DFT results

| formula | space group | method | result |
|---|---|---|---|
| Ca3GaZn2 | P4/mmm, tetragonal | DFT-r2SCAN | minimum Ca–Zn interatomic distance 3.15 Å; minimum Ca–Ga interatomic distance 3.16 Å |
| BaRhPd2Ga4 | R-3m | DFT-r2SCAN | electronic DOS at the Fermi energy 0.44 per eV per atom |
| GaIn2Sr | P4/nmm, tetragonal | DFT-r2SCAN | Sr 4d PDOS at EF (states/eV/Sr atom) 0.34; In 5s PDOS at EF (states/eV/In atom) 0.11; In 5p PDOS at EF (states/eV/In atom) 0.31; Ga 4s PDOS at EF (states/eV/Ga atom) 0.069; Ga 4p PDOS at EF (states/eV/Ga atom) 0.20 |
| Hf5NbRu6 | Immm, orthorhombic | DFT-r2SCAN | minimum Hf–Ru interatomic distance 2.76 Å; minimum Nb–Ru interatomic distance 2.76 Å |
| PtRhRuTa | Pmmm, orthorhombic | DFT-r2SCAN | ε2 at 0.5 eV excluding the intraband (Drude) term 29; ε2 at 0.75 eV excluding the intraband (Drude) term 28; ε2 at 1 eV excluding the intraband (Drude) term 32; ε2 at 1.25 eV excluding the intraband (Drude) term 32; ε2 at 1.5 eV excluding the intraband (Drude) term 27; ε2 at 2 eV excluding the intraband (Drude) term 45 |
| thorium silicate | P2_1/c, monoclinic | DFT-r2SCAN | electron band mass 7.90 m_0 |
| FrFePO4·6H2O | Imm2, orthorhombic | r2SCAN+U shifted to the HSE06 gap | static refractive index n(0) 1.55; ε_inf 2.41; n(589 nm) 1.57; long-wavelength birefringence 0.009; birefringence at a wavelength of 589 nm 0.009; Abbe number (νd) 65 |
| LaMoO4F | C2/m | DFT-r2SCAN | slope of Eg versus pressure -3.3 meV/GPa; computed ∂Eg/∂(ln V) 0.20 eV; bulk modulus (K) 62.1 GPa |